| compound | system | method | remark | solution energy (taking up rock-salt MgO and giving off monoclinic HfO2) [eV per Mg] |
|---|---|---|---|---|
| vacuum-separated Hf₀.₅Zr₀.₅O₂ (001) slab containing 6 cation planes and constructed from the non-centrosymmetric orthorhombic structure (space group Pca2_1) | c as polar axis, alternating Hf and Zr planes, 1×2 cell, positive face terminated by 2 OH⁻ and negative face by 2 H⁺, 1 Mg for Hf with 1 O vacancy per cell of 53 Å², dopants in the outermost cation layer on the positive side | PBEsol on r²SCAN+rVV10 geometries | not checked against measurements | 0.259 |